DFT-LDA predicts that orthorhombic MgSiN₂ ((100) biaxial strain, ε∥ = +2.25%, ε⊥ = 0) has a strain energy per atom of 13.31 meV/atom and an avg. in-plane stress (+ = tension) of 9.301 GPa. r²SCAN+D3(BJ) gives ZrSe3 [P21/m] (+3% biaxial strain in the (001) plane) a strain energy per atom of 15.81 meV/atom and an avg. in-plane stress (+ = tension) of 3.345 GPa. SevenNet-l3i5 (machine-learned potential) gives intermetallic Pt₂NiAl₃ [#160] ((112̄0) biaxial strain, ε∥ = +1%, ε⊥ = 0) a strain energy per atom of 1.829 meV/atom and an avg. in-plane stress (+ = tension) of 1.756 GPa. r²SCAN+D4 gives Zn₂Ga₂O₅ (zinc gallium oxide) [#160] ((101̄0) in-plane biaxial strain of -1.5%) a strain energy per atom of 3.577 meV/atom and an avg. in-plane stress (+ = tension) of -3.531 GPa. PET-OMat-S+D3(BJ) (machine-learned potential) predicts that In₂Al₂N₃P [#8] (+1% uniaxial deformation along [001]) has a strain energy per atom of 0.689 meV/atom and a tension-positive uniaxial stress of 1.520 GPa. DFT-LDA predicts that ZrRuTe (zirconium ruthenium telluride) [#216] (+0.8% uniaxial deformation along [111]) has a strain energy per atom of 0.675 meV/atom and a tension-positive uniaxial stress of 1.373 GPa. PET-OMat-S (machine-learned potential) gives MgO [Fm-3m] (+0.75% uniaxial strain along [111]) a strain energy per atom of 0.557 meV/atom and a tension-positive uniaxial stress of 2.438 GPa. DFT (r2SCAN) predicts that chalcopyrite ZnSiP₂ ((001) in-plane biaxial strain of +1.5%) has a strain energy per atom of 3.773 meV/atom and an avg. in-plane stress (+ = tension) of 2.139 GPa. HSE06+D3(BJ) predicts that Ti2Pt2S3Se5 [Pm] (+1.5% uniaxial strain along [001]) has a strain energy per atom of 0.476 meV/atom and a tension-positive uniaxial stress of 0.595 GPa. r²SCAN+rVV10 gives Zr₃S₂Se₄ [#164] ((0001) in-plane biaxial strain of -1%) a strain energy per atom of 2.345 meV/atom and an avg. in-plane stress (+ = tension) of -1.547 GPa. rev-vdW-DF2 predicts that HfTiO₄ (hafnium titanium oxide) [#109] (+1.2% uniaxial deformation along [001]) has a strain energy per atom of 1.883 meV/atom and a tension-positive uniaxial stress of 4.502 GPa. PET-OMAD-S (machine-learned potential) predicts that InGa₃N₄ (indium gallium nitride) [#38] ((001) in-plane biaxial strain of +1%) has a strain energy per atom of 1.592 meV/atom and an avg. in-plane stress (+ = tension) of 2.024 GPa. rigid-ion Morse (force field) predicts that SrCa₅O₆ (strontium calcium oxide) [#12] ((001) in-plane biaxial strain of -0.5%) has a strain energy per atom of 0.374 meV/atom and an avg. in-plane stress (+ = tension) of -0.850 GPa. AM05 predicts that diamond (C) (uniaxially strained by -1.5% along [110], zero transverse strain) has a strain energy per atom of 4.985 meV/atom and a tension-positive uniaxial stress of -18.70 GPa. DFT (r2SCAN) gives Sc₂AlF₉ (scandium aluminum fluoride) [#164] ((0001) biaxial strain, ε∥ = -2.4%, ε⊥ = 0) a strain energy per atom of 13.00 meV/atom and an avg. in-plane stress (+ = tension) of -6.222 GPa. Tersoff (force field) gives Ge₅Si₃ [#8] ((010) in-plane biaxial strain of +1%) a strain energy per atom of 2.494 meV/atom and an avg. in-plane stress (+ = tension) of 1.815 GPa. DFT (PBEsol) gives Ba₃As₂P₄N₈O₆ [#2] (-1.2% uniaxial deformation along [001]) a strain energy per atom of 0.910 meV/atom and a tension-positive uniaxial stress of -1.785 GPa. r²SCAN+D3(BJ) gives SiTe [#36] ((010) in-plane biaxial strain of -3%) a strain energy per atom of 17.47 meV/atom and an avg. in-plane stress (+ = tension) of -3.402 GPa. DFT (PBEsol) predicts that AlP [P42/mnm] (+1.5% biaxial strain in the (100) plane) has a strain energy per atom of 3.324 meV/atom and an avg. in-plane stress (+ = tension) of 1.774 GPa. DFT (PBEsol) predicts that Al₂BP₂As [#119] ((001) biaxial strain, ε∥ = -2.4%, ε⊥ = 0) has a strain energy per atom of 14.46 meV/atom and an avg. in-plane stress (+ = tension) of -5.636 GPa. BEEF-vdW predicts that rhombohedral InSe ((0001) biaxial strain, ε∥ = -3%, ε⊥ = 0) has a strain energy per atom of 13.91 meV/atom and an avg. in-plane stress (+ = tension) of -2.379 GPa. SevenNet-l3i5+D3(BJ) (machine-learned potential) predicts that SiP [#160] (+3% uniaxial deformation along [11̄00]) has a strain energy per atom of 6.783 meV/atom and a tension-positive uniaxial stress of 3.725 GPa. r²SCAN+rVV10 gives Mo₄S₃SeTe₄ [#156] ((0001) in-plane biaxial strain of +1.6%) a strain energy per atom of 6.705 meV/atom and an avg. in-plane stress (+ = tension) of 2.972 GPa. DFT (PBEsol) predicts that Sr₃Ga₃Ge₂SbO₁₄ [#150] ((0001) biaxial strain, ε∥ = +3%, ε⊥ = 0) has a strain energy per atom of 15.36 meV/atom and an avg. in-plane stress (+ = tension) of 5.710 GPa.